First-principles data

Interstitial Ag in Pb2ZrTiO6 (R3m) was studied in r²SCAN (remark: the spin is unsure; a lower state may be missing; this charge state isn't settled), where its Ag local moment for q = +2 (PAW sphere) equals 0.34 Bohr magnetons.